Computed values

manganese phosphorus trisulfide, free-standing 2D crystal by PBEsol (remark: not the ground state; doubtful) => total magnetic moment per atom 0.91 Bohr magnetons per atom
orthorhombic Cs<sub>2</sub>MnO<sub>2</sub> (cesium manganese oxide) (Ibam) by PBE+U => total magnetic moment per atom 0.00 Bohr magnetons per atom